Computed values

The carbon self-interstitial next to an interstitial hydrogen atom in 4H-SiC (ground-state structure at each charge state q) was studied in r2SCAN meta-GGA (remark: not checked against measurements), where its lowest principal value of the defect elastic dipole, q = -1, Fermi energy at the valence-band maximum (expansion positive) equals 10.4 eV, its second-largest principal value of the elastic dipole tensor Pij at q = -1 with the Fermi level at the valence band edge (positive sign for expansion) equals 19.2 eV and its largest principal value of the elastic dipole tensor in charge state -1 with the Fermi level at the VBM (positive for lattice expansion) equals 29.4 eV.
An interstitial helium atom in monoclinic HfO2 (space group P21/c, no. 14) (at the global minimum of its migration energy profile) was studied in r2SCAN meta-GGA (remark: not checked against measurements), where its lowest eigenvalue of the elastic dipole tensor in charge state 0 (positive for lattice expansion) equals 2.1 eV, its second-largest principal component of the elastic dipole tensor for charge state 0 (positive if the defect expands the lattice) equals 3.3 eV and its highest principal component of the elastic dipole tensor, P_max (charge state 0, positive for expansion of the host) equals 4.9 eV.
Within r2SCAN meta-GGA, the oxygen self-interstitial next to the oxygen self-interstitial in corundum (Al2O3) (ground-state structure at each charge state q) (remark: not checked against measurements) is found to have a lowest eigenvalue of the elastic dipole tensor in charge state 0 (positive for lattice expansion) of 24.8 eV, a second-largest principal component of the elastic dipole tensor for charge state 0 (positive if the defect expands the lattice) of 32.3 eV and a highest principal component of the elastic dipole tensor, P_max (charge state 0, positive for expansion of the host) of 61.6 eV.
Within DD-r²SCAN, Se on N's site in wurtzite AlN (space group P63mc) (in its lowest form at each charge) (remark: not checked against measurements) is found to have a lowest principal value of the defect elastic dipole, q = +1, Fermi energy at the valence-band maximum (expansion positive) of 18.7 eV, a second-largest principal value of the elastic dipole tensor Pij at q = +1 with the Fermi level at the valence band edge (positive sign for expansion) of 18.7 eV and a largest principal value of the elastic dipole tensor in charge state +1 with the Fermi level at the VBM (positive for lattice expansion) of 25.8 eV.
Within HSE06 hybrid DFT, Zn on Si's site in Si2N2O (space group Cmc21) (in its lowest form at each charge) (remark: the supercell may bias an open shell's anisotropy; not checked against measurements) is found to have a lowest principal value of the defect elastic dipole, q = -1, Fermi energy at the valence-band maximum (expansion positive) of 5.6 eV, a second-largest principal value of the elastic dipole tensor Pij at q = -1 with the Fermi level at the valence band edge (positive sign for expansion) of 12.7 eV and a largest principal value of the elastic dipole tensor in charge state -1 with the Fermi level at the VBM (positive for lattice expansion) of 14.3 eV.
An interstitial ruthenium atom in A-type La2O3 (at the global minimum of its migration energy profile) was studied in r2SCAN meta-GGA (remark: the supercell may bias an open shell's anisotropy; not checked against measurements), where its lowest principal value of the defect elastic dipole, q = +1, Fermi energy at the valence-band maximum (expansion positive) equals -1.2 eV, its second-largest principal value of the elastic dipole tensor Pij at q = +1 with the Fermi level at the valence band edge (positive sign for expansion) equals 5.4 eV and its largest principal value of the elastic dipole tensor in charge state +1 with the Fermi level at the VBM (positive for lattice expansion) equals 12.5 eV.
A magnesium-for-indium substitution next to an oxygen vacancy defect in bixbyite In2O3 (space group Ia-3, no. 206) (ground-state structure at each charge state q) was studied in DD-r²SCAN (remark: not checked against measurements), where its lowest principal value of the defect elastic dipole, q = +1, Fermi energy at the valence-band maximum (expansion positive) equals -5.1 eV, its second-largest principal value of the elastic dipole tensor Pij at q = +1 with the Fermi level at the valence band edge (positive sign for expansion) equals -1.5 eV and its largest principal value of the elastic dipole tensor in charge state +1 with the Fermi level at the VBM (positive for lattice expansion) equals 0.0 eV.
A fluorine-for-oxygen substitution next to a nitrogen-for-oxygen substitution in HfZrO4 (space group Pc, no. 7) (chemically ordered alloy, most stable configuration at every charge state) was studied in r2SCAN meta-GGA (remark: the supercell may bias an open shell's anisotropy; not checked against measurements), where its lowest principal value of the defect elastic dipole, q = -1, Fermi energy at the valence-band maximum (expansion positive) equals 0.9 eV, its second-largest principal value of the elastic dipole tensor Pij at q = -1 with the Fermi level at the valence band edge (positive sign for expansion) equals 7.0 eV and its largest principal value of the elastic dipole tensor in charge state -1 with the Fermi level at the VBM (positive for lattice expansion) equals 12.3 eV.
Indium at a substitutional site next to an interstitial lithium atom in Si (ground-state structure at each charge state q) was studied in HSE06 hybrid DFT, where its lowest eigenvalue of the elastic dipole tensor in charge state 0 (positive for lattice expansion) equals 9.4 eV, its second-largest principal component of the elastic dipole tensor for charge state 0 (positive if the defect expands the lattice) equals 9.4 eV and its highest principal component of the elastic dipole tensor, P_max (charge state 0, positive for expansion of the host) equals 11.8 eV.
Within HSE06 hybrid DFT, Bi on Si's site in α-quartz SiO2 (space group P3221) (in its lowest form at each charge) (remark: not checked against measurements) is found to have a lowest principal value of the defect elastic dipole, q = +1, Fermi energy at the valence-band maximum (expansion positive) of -2.1 eV, a second-largest principal value of the elastic dipole tensor Pij at q = +1 with the Fermi level at the valence band edge (positive sign for expansion) of 1.0 eV and a largest principal value of the elastic dipole tensor in charge state +1 with the Fermi level at the VBM (positive for lattice expansion) of 3.4 eV.
Within r2SCAN meta-GGA, interstitial Ca in monoclinic ZrO2 (space group P21/c) (in the lowest form on its migration path) (remark: a rival form or path lies close; not checked against measurements) is found to have a lowest principal value of the defect elastic dipole, q = +2, Fermi energy at the valence-band maximum (expansion positive) of 8.5 eV, a second-largest principal value of the elastic dipole tensor Pij at q = +2 with the Fermi level at the valence band edge (positive sign for expansion) of 21.0 eV and a largest principal value of the elastic dipole tensor in charge state +2 with the Fermi level at the VBM (positive for lattice expansion) of 23.3 eV.
A manganese-for-gallium substitution in GaN (ground-state structure at each charge state q) was studied in DD-r²SCAN (remark: not checked against measurements), where its lowest principal value of the defect elastic dipole, q = +1, Fermi energy at the valence-band maximum (expansion positive) equals -4.3 eV, its second-largest principal value of the elastic dipole tensor Pij at q = +1 with the Fermi level at the valence band edge (positive sign for expansion) equals -0.5 eV and its largest principal value of the elastic dipole tensor in charge state +1 with the Fermi level at the VBM (positive for lattice expansion) equals 4.8 eV.